Simulation summary

We ran r²SCAN with half a core hole on an O atom (neighbours Zn at 1.94 Å (which has 5 O), Zn at 2.06 Å (4 O), In at 2.08 Å (5 O), In at 2.17 Å (5 O)) in amorphous InGaZnO<sub>4</sub> (defect-free, quenched sample 1, 1 eV broadening, energy scale calibrated to ZnO's measured peak) (remark: such values missed their lab check; a learned potential made the glass) and found that its onset energy of the oxygen K-edge NEXAFS spectrum at the 0.25 Mb level is 531.62 eV, its O K-edge XAS centroid (528–548 eV) is 538.78 eV, its O K-edge NEXAFS peak position (1st of 3) is 533.4 eV, its energy position of oxygen K-edge XANES peak 2 of 3 is 535.8 eV and its energy position of peak 3 of 3 in the O K-edge absorption spectrum is 539.5 eV.